DFT results

r²SCAN gives Y2Zn2Te in P-6m2 an electrons per atom (filled shells, Y 4d) of 2.3, a band centre from the Fermi level (filled shells, Y 4d) of -2.25 eV, an electrons per atom (filled shells, Zn 3d) of 9.9, a band centre from the Fermi level (filled shells, Zn 3d) of -7.31 eV, an electrons per atom (filled shells, Te 5s) of 1.7 and a band centre from the Fermi level (filled shells, Te 5s) of -12.08 eV.
r²SCAN predicts that Eu2HoTaO6 in P2_1/c has a mean electron mass of 1.10 m_e.
r²SCAN predicts that Mn4AlGeC2 in P-6m2 has a field gradient Vzz (Al) of -2.57 ×10²¹ V/m², a field gradient's asymmetry (Al) of 0.00, a quadrupole coupling size (Al) of 9.11 MHz, a highest NQR line (Al) of 2.73 MHz, a field gradient Vzz (Ge) of -15.4 ×10²¹ V/m² and a field gradient's asymmetry (Ge) of 0.00.
r²SCAN gives CrCo2Rh in I-4m2 a reflectance (450 nm) of 59 %, a reflectance (550 nm) of 66 %, a reflectance (633 nm) of 63 % and a reflectance (650 nm) of 63 %.